Simulation summary

unsupported (100) nanosheet of 8 cation layers taken from cubic rock-salt MgO (Fm-3m), double-sided adsorption, 2 H2O per side per (2×2) cell of 35 Å² by r2SCAN+rVV10 (remark: not checked against measurements) -> cation sublattice layer spacing L1–L2 (L1 at the surface, both faces averaged) 2.083 Å, cation sublattice layer spacing L2–L3 (L1 at the surface, both faces averaged) 2.096 Å, cation sublattice layer spacing L3–L4 (L1 at the surface, both faces averaged) 2.093 Å, cation sublattice layer spacing L4–L5 (L1 at the surface, both faces averaged) 2.092 Å
orthorhombic (Pca2_1) Hf0.5Zr0.5O2(111) ferroelectric capacitor with Ru(0001) electrodes at zero bias, 6 cation planes thick, ordered alloy, hcp Ru strained to fit the film, abrupt single-domain model, polarization counted from cubic fluorite, with Nb in place of all the outermost cations and 1/2 O added for each outermost cation at its top interface, polarized toward the top interface, at the interface that the polarization points away from by r2SCAN+rVV10 (remark: not checked against measurements; the film became distorted at an interface) -> interfacial separation (outermost film cations to first electrode plane) 2.89 Å, first-layer buckling of the electrode 0.15 Å, Bader charge per unit area of the electrode half nearer the interface 1.37 e/nm², average Bader charge of the film's outermost O atoms -1.24 e, height of the film's outermost O atom relative to its last cation plane 0.98 Å
Ru(tmm)(CO)3 adsorbed on Ru(0001) precovered with 5.0 O per nm², 1.59 nm² cell, tmm: trimethylenemethane by r2SCAN+rVV10//rev-vdW-DF2 (remark: the same calculation in rev-vdW-DF2 missed its lab check on clean surfaces; an adsorbed state may be short-lived) -> change in adsorption energy relative to the clean surface (positive = weaker binding) 0.91 eV
hexagonal La2O3 [P-3m1], interstitial Ru by HSE -> shortest Ru–O bond length, q = +5 1.96 Å, shortest Ru–O bond length, q = +4 1.95 Å, shortest Ru–O bond length, q = +3 2.12 Å, shortest Ru–O bond length, q = +2 2.18 Å, shortest Ru–O bond length, q = +1 2.20 Å, shortest Ru–O bond length, q = 0 2.10 Å
interstitial hydrogen in amorphous indium gallium zinc oxide (In:Ga:Zn = 2:1:3), mean of the values at the individual sites by HSE06 (relaxed in HSE06) (remark: a learned potential made the glass; not checked against measurements) -> lowest barrier for a single proton hop to another O in the +1 charge state 0.56 eV
Al- and F-doped o-HfO2 (Pca2₁), Al on 3.12% of cation sites and F on 1.56% of anion sites, stress-free, one Hf31AlO63F SQS, monodomain, 1 = long axis, 3 = polarization direction with fluorite as the nonpolar reference by GGA-PBEsol (remark: not checked against measurements) -> elastic stiffness constant C44 88 GPa, elastic stiffness constant C55 86 GPa, elastic stiffness constant C66 125 GPa
clean CoSi2(111) surface with Si–Co–Si trilayer termination, S atom (bonded to 2 C, and to Co of the surface) of intact adsorbed thiophene, coverage = 0.91/nm2 by r2SCAN ΔSCF on r2SCAN+rVV10 geometries (remark: not checked against measurements) -> core-level S 2p3/2 binding-energy shift (relative to S bonded to 2 C in gaseous thiophene, after adding the adsorbate-free surface's work function) -1.10 eV, initial-state part of the S 2p3/2 shift (relative to S bonded to 2 C in gaseous thiophene, after adding the adsorbate-free surface's work function) 1.91 eV, final-state (screening) part of the S 2p3/2 shift (relative to S bonded to 2 C in gaseous thiophene, after adding the adsorbate-free surface's work function) -3.01 eV
Cu(111) with adsorbed Cu(C2H5) by RPBE//rev-vdW-DF2 (remark: the same calculation in rev-vdW-DF2 missed its lab check) -> energy of formation from Cu(s), CH4(g) and H2(g) 2.45 eV
RhSi(101) [Pnma], outer planes as cut: Si/Si/Rh2/Rh2 at depths of 0.0/0.5/0.7/2.4 Å, axes: 5.6 × 3.1 × 6.4 Å by rev-vdW-DF2 (remark: not checked against measurements) -> workfunction 5.15 eV
third intermediate in the aqueous oxidation of the Ge-Si bond of GeH2(SiH3)-SiH3 (a cluster model of SiGe) by H2O2 with F⁻, 3 further explicit waters, etchant at 1 mol/L, its parts already together, multistep oxidation; at this point: with the bond broken and nothing in its place by B3LYP-D4/C-PCM -> germanium–silicon separation along the bond to the leaving group 4.454 Å
polar α-In2Se3-type monolayer Al2Se3 covered with a monolayer of MoS2, (2×2)/(√3×√3)R30° supercell, polar layer strained to match, polarization pointing away from MoS2 on its octahedral side by r2SCAN+rVV10 (remark: not checked against measurements) -> valence band offset (VBO) of MoS2 measured upward from the polar layer's valence band edge 0.595 eV, top of the MoS2 valence band referred to the vacuum level under the polar layer -4.033 eV, conduction band offset of MoS2 relative to the polar layer 0.501 eV, conduction band minimum of MoS2 relative to the vacuum level below the polar layer -2.299 eV
product complex for the gas-phase ligand-exchange reaction TaF5 + Zn(C2H5)2 → Ta(C2H5)F4 + Zn(C2H5)F, in the singlet electronic state by ωB97M-V//ωB97X-D3(BJ) (remark: not checked against measurements) -> enthalpy relative to the separated reactants at 298 K -74.5 kJ/mol
inverse perovskite Ba3PbO, structure optimized with r2SCAN by PBEsol + Boltzmann transport with a constant mean free path (remark: the same calculation in r2SCAN missed its lab check; without dispersion, so weakly bound layers or chains may lie too far apart; its Fermi surface is small, so slight doping could change this greatly; it has a gap, or nearly one, in some functional, so may be no metal; the mean Hall coefficient's sign depends on the scattering that is assumed; may not be converged) -> apparent carrier density 1/(e·abs(⟨RH⟩)) at 295 K 0.0250 ×10²² cm⁻³, μH/λ at 295 K (mean free path λ in nm) 4.92 cm2/V·s
Si(100)-(2×1), with one F on each dimer atom, etch step (*Ge)SiF3 + F2(g) → *GeF + SiF4(g) (F2 breaking the last Si-Ge back bond; once the site has reacted with 2 F2; Ge in place of three of the site's Si neighbours), 1.18 nm² cell by RPBE//r2SCAN+rVV10 (remark: not checked against measurements) -> energy of adsorption before the reaction step (negative if bound) 0.11 eV, energy of reaction between the separated reactants and the separated products -7.04 eV
CH3CHCO(ads) → CH2CHCO(ads) + H(ads) on the Co(0001) surface by optB88-vdW//rev-vdW-DF2 (remark: the same calculation in rev-vdW-DF2 missed its lab check) -> transition-state energy relative to the adsorbed reactant 0.65 eV, TS energy vs. gas-phase reactant -0.91 eV
bare TiN(100), reaction [C5H7O2]* + TiCl4 → Cl* + [C5H7O2]TiCl3* at a full inhibitor layer of acetylacetone (enol) (bound by Hacac → C5H7O2* + ½ H2; 3.4 per nm²), less one molecule per cell,, 1.78 nm² cell by r2SCAN+rVV10 (remark: not checked against measurements) -> reaction energy from the separated reactants to the adsorbed products -1.39 eV
Ga-substituted anatase TiO2 with 2 Ga on the Ti sublattice and 1 vacancy on the O sublattice per 8 f.u., lowest-energy arrangement identified, zero stress, space group C2/m, ideal anatase cell setting with a ≤ b by PBEsol on r2SCAN+rVV10 geometries (remark: not checked against measurements; the anatase cell is probably only metastable) -> mean Born effective charge Z*aa of Ga 3.70 e, avg. Ga Born effective charge (BEC, bb component) 2.82 e, average Born effective charge of Ga along the c axis 4.03 e, mean Born effective charge Z*aa of Ti 5.89 e, avg. Ti Born effective charge (BEC, bb component) 5.30 e, average Born effective charge of Ti along the c axis 5.05 e
the gas-phase dissociative electron attachment e⁻ + Ir(PF3)3 → Ir(PF3)2⁻ + PF3 by r2SCAN-D4//ωB97X-D3(BJ) (remark: not checked against measurements) -> thermochemical reaction threshold ΔE(0 K) -0.66 eV
gaseous GeMe(OMe)3, name: trimethoxy(methyl)germane by r2SCAN-D4//ωB97X-D3(BJ) (remark: not checked against measurements) -> vertical ionisation energy (VIE) 9.10 eV, AIE 8.91 eV
third transition state in the aqueous cleavage of the Si-Si bond of SiH(OH)-SiH2 in the ring SiH(OH)(SiH2)4 (a cluster model of amorphous silicon) by F⁻, 3 further explicit waters, etchant at 1 mol/L, associative path; at this point: H transfer by B3LYP-D4/C-PCM -> silicon–silicon separation along the bond to the leaving group 4.068 Å, magnitude of the unstable-mode frequency 896 cm⁻¹
gaseous BH2I, name: iodoborane by ωB97M-V//ωB97X-D3(BJ) -> B 2p contribution to the orbital occupied by the extra electron at the optimized anion geometry 76 %, I 5p contribution to the orbital occupied by the extra electron at the optimized anion geometry 12 %, B 2s contribution to the orbital occupied by the extra electron at the optimized anion geometry 6 %, excess-electron MO fraction outside the free atoms' occupied AO shells (optimized anion) 6 %, rms radius of the anion orbital holding the extra electron after geometry relaxation 1.9 Å
pristine anatase TiO2(101), etch step Br2(g) → Br (on 1 O) + Br (on 1 Ti) (Br2 breaking its Br-Br bond), periodic slab with a lateral area of 1.16 nm² by transition-state theory on rev-vdW-DF2//r2SCAN+rVV10 (remark: not checked against measurements; a lower path may exist) -> log10 of the reaction rate per free site in s⁻¹ from the gas phase at 1 Torr and 25 °C -9.6, log10 of the reaction rate per free site in s⁻¹ from the gas phase at 1 Torr and 250 °C -4.5, log10 of the reaction rate per free site in s⁻¹ from the gas phase at 1 Torr and 600 °C -1.7, base-10 logarithm of the first-order rate constant in s⁻¹ for reaction of the adsorbed reactant at 25 °C -6.2, base-10 logarithm of the first-order rate constant in s⁻¹ for reaction of the adsorbed reactant at 250 °C 1.8, base-10 logarithm of the first-order rate constant in s⁻¹ for reaction of the adsorbed reactant at 600 °C 6.0
silicon nitride cluster model Si(OH)3-NH2 in the second intermediate state of its Si–N bond-breaking reaction with aqueous OH⁻, 1 further explicit water, etchant at 1 mol/L, associative path; at this point: adduct by ωB97M-V/SMD//B3LYP-D4 -> Wiberg bond order (WBO) of the silicon–nitrogen bond to the leaving group 0.37, IAO partial charge of the central Si 1.85 e, IAO partial charge of the leaving nitrogen atom -0.77 e
tetragonal (P42/nmc) ZrO2 with uncompensated vacancies on 3.12% of the O sites, clamped to the polar phase's (001) plane at -2% biaxial strain, in its own lowest orientation, Zr32O62 cell by r2SCAN+rVV10 -> mean Born charge of zirconium 5.38 e, mean Born charge of oxygen -2.78 e
amorphous Si2N2O substrate exposing 1.7 NH2, 3.4 OH and 3.4 NH sites per square nanometer, Si2H6 adsorbed, in-plane cell area 1.18 nm², pressure of the gas 10 Pa by transition-state theory on optB88-vdW//r2SCAN+rVV10 (remark: not checked against measurements; one patch of a glass that a learned potential made; the slab has a lower form) -> log₁₀ of the equilibrium fractional surface coverage of the undissociated molecule at 250 °C, reactions excluded -6.8
amorphous In-Ga-Zn oxide (In:Ga:Zn = 3:1:2), O atom (bonded to 3 In and 1 Zn at 2.14 to 2.20 Å), defect-free, quenched sample 6 by r2SCAN with semicore states (remark: such values missed their lab check; a learned potential made the glass) -> C_Q(¹⁷O) -1.43 MHz
gaseous RuO2I, name: iododioxoruthenium by r2SCAN-D4//ωB97X-D3(BJ) (remark: not checked against measurements) -> vertical ionisation energy (VIE) 9.52 eV, adiabatic electron affinity (AEA) 3.07 eV
an isolated pair of neutral Zn and Xe atoms, lowest electronic state found, relative to the separate atoms by scalar-relativistic ωB97M-V (remark: not checked against measurements) -> interatomic potential at 2.2 Å 2.813 eV, interatomic potential at 2.4 Å 1.647 eV, interatomic potential at 2.6 Å 0.969 eV, interatomic potential at 2.8 Å 0.560 eV, interatomic potential at 3 Å 0.312 eV, interatomic potential at 3.25 Å 0.136 eV
TaN [P-6m2], O trapped at a vacancy of Ta, O next to 2 Ta and 4 N by r2SCAN+rVV10 on rescaled r2SCAN geometries (remark: not checked against measurements) -> interstitial O–vacancy binding energy without zero-point correction (positive = attractive) 1.13 eV, Eb(O–vacancy) for interstitial O (positive = bound, incl. r²SCAN ZPE) 1.16 eV
4H-SiC, O_C–H_i center, 4H, quasi-cubic C site, q = 0, S = 1/2, approx. C1 symmetry by r2SCAN on HSE06 geometries (remark: this charge is never the stable one) -> summed spin population Σρ(C) 0.18 electrons, summed spin population Σρ(H) 0.08 electrons, summed spin population Σρ(O) 0.06 electrons, summed spin population Σρ(Si) 0.68 electrons
methylated amorphous SiO2 (a model of SiOCH), with 2.8 Si-CH3 and 1.4 OH per nm², carrying the product of O-H* + Ru(dmbd)(CO)3 → O-Ru(CO)3(dmbd·H)*, H2 adsorbed, lateral cell area: 1.45 nm² by rev-vdW-DF2//r2SCAN+rVV10 (remark: not checked against measurements; one patch of a glass that a learned potential made; the slab may have a lower form) -> molecular adsorption energy, E(surface + molecule) − E(surface) − E(molecule) -0.08 eV
monoclinic HfO2(-111) hydroxylated to 2.3 bridged and 2.3 terminal OH groups/nm², Al atom (bonded to 3 C, and to O of the surface) of intact adsorbed AlEt3, coverage = 0.76/nm2 by HSE06 ΔSCF on r2SCAN+rVV10 geometries (remark: its lab check passed, but had no case like this; its calibration, in a metal, may not carry over; a bond of the surface opens) -> Al 2p3/2 core ionization energy (relative to the vacuum level of the surface with no adsorbate, calibrated using one experimental peak) 77.27 eV